r²SCAN gives near-interfacial H_i defect in an a-HfO2/a-SiO2 stack (amorphous SiO2 layer, 0.8 Å away from interface 1, bonded to 1 oxygen when the charge is +1 and to 1 hafnium when it is -1, Fermi level at the top of the valence band of amorphous HfO2, with respect to H2 molecules) (remark: one site in one model; includes a wider rearrangement of the stack; not converged with the cell's size; not checked against measurements) a ΔEf, charge state -1 of 3.49 eV. RPBE//rev-vdW-DF2 predicts that Ni(PF3)2(ads) on NiSi2(111) with Si termination (remark: the same calculation in rev-vdW-DF2 missed its lab check) has a formation energy ΔEf with respect to solid nickel and gaseous HF, PH3 and H2 of -3.10 eV.